Calculated properties

formula  symmetry  case  experiment  method  remark  result
Au2Rb2SSe3  Amm2  -  -  r2SCAN+rVV10  doubtful  directional harmonic mean hole mass ⟨1/m_h*⟩⁻¹ 3.903 m_0
Cu2SbTi  P4/mmm  -  -  PET-OMAD-S (machine-learned potential)  -  softest optical mode frequency at q = 0 (negative if unstable) 85.79 cm^-1
CuGaSc2  P4/mmm  -  -  PET-OMAD-S (machine-learned potential)  -  incompressibility 85 GPa
K3S3Sb  R3m  -  -  r2SCAN  doubtful  directional harmonic mean hole mass ⟨1/m_h*⟩⁻¹ 4.664 m_0
C2GaKO6  R-3  -  -  PBEsol  -  Hill-averaged shear modulus G_H 32.36 GPa; isotropic Young's modulus in the Voigt–Reuss–Hill (VRH) scheme 82.71 GPa; elastic stiffness c11 163.8 GPa; elastic stiffness c12 43.00 GPa; elastic stiffness c13 37.15 GPa
RuN2  Pnnm  at 9 GPa  -  r2SCAN  -  N(E) within ~0.2 eV of E_F 0.322 states/eV per atom
O8Si3Ti  Pmmm  -  -  r2SCAN  -  V/N 8.5 Å3/atom
CuIr2Ta  I4/mmm  +1.6% (001) biaxial strain  -  BLYP  -  V/N 15.7 Å3/atom
Mn2Mo  Fmmm  -  -  r2SCAN  doubtful  cell length a 4.497 Å; b-axis lattice constant 4.498 Å; length of lattice vector c 8.597 Å; D_calc 7.862 g/cm^3; mean NN distance 2.634 Å; mean bond length at the Mo site for 14-fold coordination 2.832 Å
K2Te  P4/nmm  -  -  HSE06  -  computed VBM–CBM gap 2.57 eV
Ga3InPSb3  P3m1  -  -  PBEsol  -  ΔE_f -0.08 eV per atom
Al4Co  I4/mmm  +1.12% shear, axes [110] and [001]  -  optB88-vdW  -  N(E) within ~0.2 eV of E_F 0.422 states/eV per atom
Ca2SrTe3  P-3m1  -  -  HSE06  -  average electron effective mass 0.34 m_0
NOP  I2_12_12_1  -  -  r2SCAN  without LO-TO splitting  highest-frequency Γ mode without LO–TO splitting 1293 cm^-1
Al2NiRh  R3m  -  -  HSE12s+SOC  -  N(E) within ~0.2 eV of E_F 0.347 states/eV per atom; Fermi velocity averaged over the Fermi surface 5.674 10⁵ m/s
BaNO2Ta  P4mm  -  -  SevenNet-0+D3(BJ) (machine-learned potential)  -  ΔE_f -2.45 eV per atom
Pb4SSe2Te  C2/m  -  -  TASK  doubtful  average electron effective mass 0.19 m_0
In3Al2As2Sb3  Imm2  -  -  vdW-DF3-opt1  -  ΔE_f -0.16 eV per atom
Cu2SbAsS8  C2  -  -  DD-r2SCANH  -  computed VBM–CBM gap 1.74 eV
Mg6S5Se  C2/m  -  -  PBEsol  without LO-TO splitting  highest-frequency Γ mode without LO–TO splitting 357 cm^-1
tetragonal KN3  -  uniaxial [100] strain of -3%, laterally clamped  -  GW (G0W0 from HSE06)  -  computed VBM–CBM gap 7.60 eV
IrMn3  Pm-3m  -  -  rMS-RPBEl  doubtful  V/N 11.7 Å3/atom
Al4GaInP6  P3m1  (0001)-plane biaxial strain: -3%, cell clamped out of plane  -  r2SCAN  without LO-TO splitting  highest-frequency Γ mode without LO–TO splitting 508 cm^-1
NiSi  Pmmn  -  NiSi (Pnma): resistivity = 10.5 μΩ cm (298 K)  PBEsol  -  electron-phonon resistivity at 300 K 10.2 μΩ-cm
MgCd2Zn2O5  R3m  +2% biaxial strain in the (10-10) plane  -  HSE06  -  V/N 13.8 Å3/atom
Sr2Zn2GeSn  P-6m2  -  -  SCAN+rVV10  -  ΔE_f -0.60 eV per atom
BaSr4Te5  C2/m  -  -  PBEsol+D3  -  directional harmonic mean hole mass ⟨1/m_h*⟩⁻¹ 0.317 m_0
InNSn2  R-3m  -  -  MACE-MPA-0 (machine-learned potential)  -  elastic stiffness c44 9.65 GPa; ν_VRH 0.374
HgMgP4Pb2  I-4  -  -  PET-MAD-S 1.6 (machine-learned potential)  -  Hill-averaged shear modulus G_H 21.84 GPa; isotropic Young's modulus in the Voigt–Reuss–Hill (VRH) scheme 58.04 GPa; elastic stiffness c11 73.10 GPa; elastic stiffness c12 48.63 GPa; elastic stiffness c13 47.56 GPa; elastic stiffness c33 74.58 GPa
GePb3S2Se4Sn2  Amm2  -  -  B1WC  -  computed VBM–CBM gap 0.71 eV
YInSe2  R-3m  -  -  PBEsol  -  elastic stiffness c13 28.83 GPa; elastic stiffness c33 80.61 GPa; elastic stiffness c44 29.48 GPa; ν_VRH 0.251; longitudinal wave velocity of the polycrystalline aggregate 3.719 km s⁻¹; transverse wave speed c_T in a polycrystalline solid 2.145 km s⁻¹
O2RbSb  C2/c  -  -  r2SCAN  -  V/N 21.0 Å3/atom